Computed values

At the time-dependent LDA level, MoNiP2 (P63/mmc) shows a main peak of electron energy loss by TDDFT of 23.1 eV.
According to r²SCAN, fluorite-type manganese difluoride has a formation energy of -2.9 eV/atom. Measurements on MnF2 (P42/mnm) find a formation enthalpy of -190 kcal/mol (298 K).